With r2SCAN shifted to the HSE06 gap, we obtain for Cs2LaGdO4 (P-3m1) a refractive index at 589 nm (across c) of 1.99 and a refractive index at 589 nm (along c) of 1.94.
Calculations on trigonal Pa2PbSe6 (P-31m) with r2SCAN shifted to the HSE06 gap+SOC yield a refractive index at 589 nm (across c) of 3.76 and a refractive index at 589 nm (along c) of 3.34.
Calculations on rhombohedral Er3DyNa4Se8 (R-3m) with r2SCAN+rVV10 shifted to the HSE06 gap yield a refractive index at 589 nm (across c) of 2.58 and a refractive index at 589 nm (along c) of 2.40.
Calculations on Cs3HgF6 (P21/c) with r2SCAN shifted to the HSE06 gap yield a refractive index at 589 nm (along b) of 1.82, a refractive index at 589 nm (at 5° from c) of 1.82 and a refractive index at 589 nm (nearly perpendicular to the bc plane) of 1.89.
With r2SCAN shifted to the HSE06 gap, we obtain for HfOS (P4/nmm) a refractive index at 589 nm (across c) of 3.02 and a refractive index at 589 nm (along c) of 2.94.
Calculations on orthorhombic AgB3O5 (Pna21) with r2SCAN shifted to the HSE06 gap yield a refractive index at 589 nm (along a) of 1.80, a refractive index at 589 nm (along b) of 1.80 and a refractive index at 589 nm (along c) of 1.76.
With r2SCAN+rVV10 shifted to the HSE06 gap, we obtain for K2Pa2S5 (Cmce) a refractive index at 589 nm (along a) of 2.48, a refractive index at 589 nm (along b) of 2.16 and a refractive index at 589 nm (along c) of 2.16.
With r2SCAN+rVV10 shifted to the HSE06 gap, we obtain for triclinic Au2PdF6 (P-1) a refractive index at 589 nm (at 44° from a) of 1.92, a refractive index at 589 nm (at 36° from b) of 2.50 and a refractive index at 589 nm (at 32° from c) of 3.67.
Calculations on orthorhombic CuCeBaSeS2 (Cmcm) with r2SCAN+rVV10 shifted to the HSE06 gap yield a refractive index at 589 nm (along a) of 2.40, a refractive index at 589 nm (along b) of 2.30 and a refractive index at 589 nm (along c) of 2.40.
Calculations on monoclinic LiRb2BP2 (C2/m) with r2SCAN+rVV10 shifted to the HSE06 gap yield a refractive index at 589 nm (along b) of 2.12, a refractive index at 589 nm (at 42° from c) of 2.64 and a refractive index at 589 nm (at 14° from a) of 2.80.
Calculations on FeNbO3F (P21/m) with r2SCAN+U shifted to the HSE06 gap yield a refractive index at 589 nm (perpendicular to the bc plane) of 2.02, a refractive index at 589 nm (along b) of 2.08 and a refractive index at 589 nm (along c) of 2.21.
With r2SCAN shifted to the HSE06 gap, we obtain for Li2WO3(TeO3) (P21/c) a refractive index at 589 nm (along b) of 2.00, a refractive index at 589 nm (at 49° from c) of 2.08 and a refractive index at 589 nm (at 15° from a) of 2.17.
With r2SCAN+U+rVV10 shifted to the HSE06 gap, we obtain for RbCoMnCl6 (P1) a refractive index at 589 nm (at 43° from c) of 1.73, a refractive index at 589 nm (at 47° from c) of 2.01 and a refractive index at 589 nm (at 28° from b) of 2.41.
With r2SCAN shifted to the HSE06 gap, we obtain for triclinic RbCs2IF6 (P-1) a refractive index at 589 nm (at 22° from c) of 1.48, a refractive index at 589 nm (at 39° from a) of 1.62 and a refractive index at 589 nm (at 47° from b) of 1.62.
Calculations on C20H28Ag2N4O10S2 (P-1) with r2SCAN+rVV10 shifted to the HSE06 gap yield a refractive index at 589 nm (at 39° from b) of 1.63, a refractive index at 589 nm (at 30° from c) of 1.88 and a refractive index at 589 nm (at 55° from b) of 1.92.
With r2SCAN+rVV10 shifted to the HSE06 gap, we obtain for triclinic C14H12O3 (P-1) a refractive index at 589 nm (at 38° from a) of 1.70, a refractive index at 589 nm (at 27° from b) of 1.84 and a refractive index at 589 nm (at 56° from c) of 1.98.